Simulation summary

## gas-phase dissociative ionization e⁻ + Mo(O)MeCl → MoOCl + CH3⁺ + 2 e⁻
ωB97M-V//ωB97X-D3(BJ) results
remark: not checked against measurements
thermochemical threshold Eth(0 K): 12.55 eV

## the gas-phase dissociative ionization e⁻ + GeH3(iBu) → GeH2(iBu)⁺ + H + 2 e⁻
CCSD(T)//ωB97X-D3(BJ) results
remark: not checked against measurements
thermochemical threshold Eth(0 K): 10.53 eV